- wurtzite aluminium nitride, Si-Zn pair (Si_Al–Zn_Al), charge +1, spin 1/2, about C1 symmetry, nucleus: Zn with 4 N at 1.95 to 2.22 Å, part of the defect, 2.22 Å from the atom with the most spin: r²SCAN on HSE06 geometries ⁶⁷Zn electric quadrupole coupling e²qQ/h 49.9 MHz, local spin population from Voronoi analysis 0.055 electrons
- α-cristobalite SiO2 (101) with silanol number α_OH = 4.9 nm⁻² (single silanols), O atom (in C4H12NO3Si; bonded to H and O; accepting an H bond from O, donating an H bond to O) of the adsorbed product of the step O-SiH2(NHtBu)* + O3 → O-SiH(NHtBu)(OOOH)* (earlier: SiH2(NHtBu)2 binds at O-H and loses NHtBu as tBuNH2), surface concentration Γ = 0.61 nm⁻²: r²SCAN ΔSCF on r²SCAN+rVV10 geometries (remark: its lab check passed, but had no case like this; the product may have lower forms; less sure, as electrons probably drifted into a level that the hole pulls down) binding energy E_b of the oxygen 1s level with respect to the vacuum level of the surface without adsorbates (calibrated to one measured line) 539.46 eV, XPS chemical shift of O 1s from the substrate component 1.49 eV, relaxation contribution to the O 1s chemical shift with respect to the substrate peak -0.25 eV
- homogeneous gas reaction SiH2Cl2 + Br → SiHCl2 + HBr (abstraction by Br): r²SCAN-D4//ωB97X-D3(BJ) (remark: the same calculation in ωB97M-V missed its lab check on activation energies; the saddle lies below the separated products) ΔH‡ (298 K, doublet path, vs. separated reactants) -6.5 kJ mol⁻¹
- the gas-phase protolysis TaH2Cp2(OH) + H2O → TaHCp2(OH)2 + H2: ωB97M-V//ωB97X-D3(BJ) Eckart κ(T) for the highest transition state at T = 100 °C 2.2, Eckart κ(T) for the highest transition state at T = 200 °C 1.6, Eckart κ(T) for the highest transition state at T = 300 °C 1.4, Eckart κ(T) for the highest transition state at T = 400 °C 1.3
- NiSi (space group Pnma), randomly placed Pd atoms on Ni sites, 12.0 per 100 lattice sites, or 24% of the Ni sites: LDA on PBEsol geometries Fermi-level DOS per atom 0.28 states/(eV atom)
- Ru2Al3 (space group I4/mmm), Na on Ru's site: r2SCAN (remark: not checked against measurements) solution energy of Na relative to bulk Na and bulk Ru 3.56 eV
- reaction Ru(dmpd)2* → Ru(CH3C(CH)CHC(CH2)CH3)(dmpd)* + H* on Ru(0001) precovered with 7.5 CO per nm², 1.59 nm² cell, dmpd: 2,4-dimethylpentadienyl: rev-vdW-DF2 length of the breaking C-H bond in the transition state 1.63 Å, ν‡ (magnitude of the imaginary frequency, fixed slab) 978 cm-1, net Bader charge on the adsorbate in the activated complex 0.39 e, change in forward activation energy on including zero-point energy -0.15 eV
- pristine bixbyite Sc2O3(111) surface, reaction Sc(hfac)2* + Hhfac(g) → Sc(hfac)3* + H* (on O) at a top Sc atom (originally bonded to 5 O), 1.67 nm² slab cell: rev-vdW-DF2//r²SCAN+rVV10 (remark: not checked against measurements; a state may be metastable; crowded by its periodic images; the last uptake includes an O atom's return to its site) reaction energy of the ligand's uptake -1.58 eV
- MgO (magnesium monoxide) (space group #225), B-N pair (B_Mg–N_O), charge +1, spin 1/2, about Cs symmetry, nucleus: Mg with 5 O at 1.99 to 2.18 Å, 1 N at 2.23 Å and 1 B at 2.46 Å, 2.23 Å from the atom with the most spin, mean of 2 alike: DD-PBE0 on HSE06 geometries (remark: this charge is never the stable one; the isotropic part lacks core polarization) isotropic HFCC of magnesium-25 0.75 MHz, axial component b of the ²⁵Mg hyperfine tensor (A_∥ = A_iso + 2b) -0.82 MHz
- gaseous WBr6, name: tungsten hexabromide: G0W0@ωB97X-D3(BJ)//ωB97X-D3(BJ) (remark: not checked against measurements) binding energy of the occupied level numbered 1 from the HOMO, degenerate sets counted once 9.9 eV, binding energy of the occupied level numbered 2 from the HOMO, degenerate sets counted once 10.5 eV, binding energy of the occupied level numbered 3 from the HOMO, degenerate sets counted once 10.7 eV, binding energy of the occupied level numbered 4 from the HOMO, degenerate sets counted once 12.5 eV, binding energy of the occupied level numbered 5 from the HOMO, degenerate sets counted once 13.2 eV, binding energy of the occupied level numbered 6 from the HOMO, degenerate sets counted once 13.9 eV
- the reaction CH3CHCH2* → CH3CHCH* + H* on Ir(100): rev-vdW-DF2 (remark: this method missed its lab check) energy barrier for the surface reaction from the adsorbed initial state 0.35 eV, E_TS relative to the gas-phase reactant -1.34 eV
- H/Si(100)-(2×1) with one H at each end of every dimer, reaction Si-H* + BCl3 → Si-Cl* + BHCl2 (ligand's swap with surface hydrogen), A_cell = 1.18 nm²: RPBE//r²SCAN+rVV10 (remark: not checked against measurements) activation energy from the adsorbed state 0.99 eV, ΔE_TS (vs. separated reactants) 1.20 eV, backward activation energy from the adsorbed product complex 0.69 eV, effective activation barrier E_eff (maximum height of any state above any preceding state, desorption included) 1.20 eV
- Ta on free-standing pristine 1L 1H-WSe2 under +4% biaxial strain (tensile), at its energetically most favourable site: r²SCAN+rVV10 atom-to-midplane distance of the sheet 0.00 Å, Q_B(Ta) 1.42 e, Hirshfeld spin moment of Ta 0.16 Bohr magnetons, total magnetization 1 Bohr magnetons, shortest Ta–Se distance d_min 2.55 Å, shortest Ta–W distance d_min 2.63 Å
- GaN (space group P63mc), recoiling N atom, wurtzite structure, bonded to 4 Ga, 192-atom cell at 0 K, kicked along [0.11 0.08 -0.19 -1], 10° from pointing at a bonded neighbour, on a line that passes 0.3 Å from the Ga atom 1.9 Å ahead: r²SCAN molecular dynamics (remark: not checked against measurements; from the kinematics of one head-on collision with a free atom) threshold H ion energy for any lasting displacement damage 124 eV, threshold He ion energy for any lasting displacement damage 45.0 eV, threshold B ion energy for any lasting displacement damage 31.6 eV, threshold F ion energy for any lasting displacement damage 31.8 eV, threshold Ar ion energy for any lasting displacement damage 40.5 eV, threshold As ion energy for any lasting displacement damage 58.6 eV
- ZrO2 (orthorhombic, Pca21, polar) with 1.56% of the anions replaced by N and 1.56% by H, polarization flipped uniformly in a stress-free Zr32O62NH cell, polar layers and nonpolar spacers trading roles: r²SCAN+rVV10 (remark: this method missed its lab check; real films switch at far lower fields) intrinsic coercive field from max. dE/dP along the path, forward switching 10.0 MV/cm, backward intrinsic coercive field (maximum-slope estimate from the switching path) 8.3 MV/cm
- amorphous indium gallium zinc oxide with an atomic ratio of In:Ga:Zn = 1:3:6, O atom (bonded to 1 Ga and 3 Zn; 2.76 Å from the defect) at interstitial H (charge -1; as H on metal; nearest metals Zn at 1.7 Å, Ga at 1.7 Å, Zn at 2.5 Å, Zn at 2.9 Å and Zn at 3.1 Å): r2SCAN (remark: not checked against measurements; a learned potential made the glass; usually not the lowest form at this charge; without the cell's charged background, about 0.2 eV higher per unit of positive charge; with the core hole its sign may differ) O 1s binding energy shift in the initial-state approximation, relative to the O mean in the pristine film -0.30 eV, initial-state chemical shift of the O 1s XPS binding energy from the same atom's defect-free value -0.25 eV
- MoOF4* dissociation to MoOF3* + F* on O/Mo(110) with 10.7 O atoms/nm², slab cell with a surface area of 1.12 nm²: harmonic transition-state theory on r²SCAN+rVV10//rev-vdW-DF2 (remark: the same calculation in rev-vdW-DF2 missed its lab check on clean surfaces' barriers; the layer rearranges into a higher form than its reference, and a lower one may exist; an adsorbed state may be short-lived; the layer has a lower arrangement that the search missed) log10 of the forward rate coefficient in s⁻¹ at 200 °C 9.2, log10 of the forward rate coefficient in s⁻¹ at 300 °C 10.0, log10 of the forward rate coefficient in s⁻¹ at 400 °C 10.6
- α-gallium sesquioxide (space group #167), As on the O site (As_O), q = +5, As displaced from the lattice site on relaxation, similar to a vacancy–interstitial complex: HSE06 (remark: rough, as a distortion around the defect is nearly unstable) longitudinal spring constant between arsenic and its 4th nearest gallium atom among the neighbors of its relaxed and initial positions 2.7 eV/Å²
- bare tetragonal SrTiO3(001), TiO2-ended, ordered monolayer of the thiol C18H38S (R-SH → RS* + H*, R = octadecyl, H* on a surface anion), coverage 3.3 molecules nm⁻², 1 per surface cell: rev-vdW-DF2 count of tail torsion angles in the gauche state 0 per cell, ⟨N_bonds⟩ (molecule–surface) 1 per molecule, S_ads–Ti_surf bond distance 2.36 Å
- Ge(100)-(2×1), with one SH and one H on each dimer, and every SH on the same side of the row, recoil ejection of GeH from the surface, kick along the outward normal to the group GeH as a whole, which has 3 Ge-Ge bonds to the surface and whose Ge lies 2.34 Å below the highest atom, 1.28 nm² cell at 0 K: RPBE on r²SCAN geometries (remark: the same calculation in r2SCAN missed its lab check on differences between elements' cohesive energies) rigid separation energy of neutral GeH from the surface (no atoms relaxed) 4.61 eV
- a-InGaZnO4 (6.9 OH/nm²), loss peak (mostly the wag of CH2 bonded to C and Zn) in the infrared difference spectrum (after less before, reacting groups only, field normal to the surface, 20 cm-1 line width) of the step O-H* + O-ZnEt* → (O)2Zn* + C2H6 (earlier: ZnEt2 binds at O-H and loses Et as C2H6), 1.2 nm² per periodic cell: r²SCAN+rVV10 (remark: not checked against measurements; one small patch, and a learned potential made the glass; the product may have lower forms) infrared (IR) absorption intensity lost per simulation cell, as for one line of the same height 12 km/mol
- 4H-carborundum, Mg-N pair (Mg_Si–N_C), 4H polytype, charge +1, spin 1, on the hexagonal site of C and the quasi-cubic site of Si, about Cs symmetry, nucleus: Mg with 1 N at 2.04 Å and 3 C at 2.13 to 2.14 Å, part of the defect, 2.13 Å from the atom with the most spin: PBEsol on HSE06 geometries ²⁵Mg quadrupolar coupling constant C_Q -5.27 MHz, local spin population from Voronoi analysis 0.080 electrons
- Ge dangling bond (backed by three O) with P in place of the Ge near the interface of GeO2 on Ge(001), 3.6 Å into the a-GeO2 from interface 2: HISS (remark: one site in one model; shallow levels aren't counted) Fermi-level-independent charge state within the band gap of Ge 0.00 e
- bare bixbyite In2O3(111), band of the Mo-Cl stretch of Cl bonded to Mo (one mode per cell) at the reacting site after the step MoO2Cl2 → MoO2Cl* + Cl*, 1.8 nm² cell: rev-vdW-DF2 (remark: other bonds also changed, which the equation doesn't show; the product may have lower forms) average bond length for the stretching mode 2.257 Å
- Ti_i in amorphous Ta4N5, starting positions at the largest voids, after relaxation, mean over sites: PBEsol on r²SCAN geometries (remark: not checked against measurements; a learned potential made the glass; an estimate, as the glass settled further at some sites) formation energy in the Ti-rich limit (bulk Ti reference) -1.83 eV
- gas-phase dissociative ionization e⁻ + NbCl4(OSiMe3) → NbCl3(OSiMe3)⁺ + Cl + 2 e⁻: r²SCAN-D4//ωB97X-D3(BJ) (remark: not checked against measurements) thermochemical reaction threshold ΔE(0 K) 9.99 eV
- amorphous indium gallium zinc oxide with an atomic ratio of In:Ga:Zn = 5:1:6, hydroxyl's H at interstitial H (charge -1; with two electrons trapped on metals): HSE06 on r²SCAN geometries (remark: such values missed their lab check, which had only other elements; a learned potential made the glass; most sites may ionize in a larger cell; some sites aren't minima in HSE06; most sites include a lasting rearrangement of the glass; most sites are probably less stable than at charge +1) mean magnitude of the ²H quadrupolar coupling constant C_Q over 31 sites 0.247 MHz, ²H nuclear quadrupole coupling constant C_Q (absolute value, minimum over 31 sites) 0.153 MHz, ²H C_Q magnitude (max. of 31 sites) 0.298 MHz, SD (1σ) of abs(C_Q) for ²H over 31 sites 0.041 MHz, mean magnitude of the ²H quadrupolar coupling constant C_Q over the 6 sites whose O is bonded to 2 In and 1 Zn 0.237 MHz, size of the quadrupole coupling C_Q of ²H (mean over the 4 sites where its O is bonded to 1 In, 1 Ga and 1 Zn) 0.261 MHz
- amorphous In-Ga-O with In:Ga = 1:2, In atom (bonded to 6 O at 2.12 to 2.39 Å), quenched structure 3, no defects: r²SCAN with semicore states (remark: such values missed their lab check, which had only other elements; a learned potential made the glass; the sign means little, as η is near 1) ¹¹⁵In nuclear quadrupole coupling constant (C_Q) 160 MHz
- Nb (columbium) (space group #229), phosphorus replacing niobium at the pure edge (1/2)⟨111⟩ dislocation, b = 1/2⟨111⟩, line direction ⟨112⟩, slip plane (110), defect spacing of 8.0 Å along the line: RPBE on PBEsol geometries (remark: the same calculation in r2SCAN missed its lab check in other metals) defect–dislocation binding energy, positive for attraction 1.14 eV
- the aqueous cleavage of the Ga-N bond of Ga(OH)2(H2O)-NHGa(OH)2(H2O) (a cluster model of GaN) by HF with H3O⁺, 3 further explicit waters, etchant at 1 mol/L, its parts already together, a path on which the metal first binds the new group: r²SCAN-D4/SMD//B3LYP-D4 (remark: this method missed its lab check; rough, as its top isn't a saddle; the metal has fewer neighbors than in many solids, so may react far more easily than its film; the metal may hold too few waters; ωB97M-V's barriers on metals are below measured ones; forms with a further bridge, which can be much lower, were left out) Δ‡G at 25 °C (greatest increase from the reactants or any preceding local minimum) 69.5 kJ mol⁻¹, log10 of the per-bond transition state theory rate in s⁻¹ at 25 °C with 1 M preformed etchant complex 0.6
- clean m-HfO2(001), C atom (in C4F4; bonded to F and 2 C) of reacted hexafluorobutadiene (split into C4F4 (on Hf and O) and 2 × F (on Hf)), surface concentration Γ = 0.95 nm⁻²: HSE06 ΔSCF on r²SCAN+rVV10 geometries (remark: its lab check passed, but had no case like this; the surface is metastable, as it has a lower form; other products may be lower; less sure, as electrons probably drifted into a level that the hole pulls down) binding energy E_b of the carbon 1s level with respect to the vacuum level of the surface without adsorbates (calibrated to one measured line) 293.29 eV
- dissociation of adsorbed CH3C(CH2)OH into adsorbed CH3C(CH)OH and H on the Al/Ru-terminated RuAl(110) surface: harmonic transition-state theory on rev-vdW-DF2 (remark: this method missed its lab check on barriers) log10 of the forward rate coefficient in s⁻¹ at 200 °C 12.3, log10 of the forward rate coefficient in s⁻¹ at 300 °C 12.5, log10 of the forward rate coefficient in s⁻¹ at 400 °C 12.6, 300 °C reverse rate constant per site at unit coverages, log10(k/s⁻¹) 8.0, log10 γ at 300 °C, γ = reaction probability per gas-surface collision 0.0